gas-phase dissociation GeMe(OH)2 → Ge(OH)2 + CH3 | PBE0-D3(BJ)//ωB97X-D3(BJ) (remark: not checked against measurements) | bond dissociation energy at 0 K: 1.06 eV
gaseous IrCl2(NH2), name: amidodichloroiridium | ωB97M-V without VV10//ωB97X-D3(BJ) (remark: not checked against measurements) | mean static electronic polarizability: 11.8 Å³